Simulation summary

compound; space group; theory; ΔHf [eV/atom]
tetragonal C4Ti4Zr; I4/m, no. 87; PET-MAD-S 1.6 (machine-learned potential); -0.99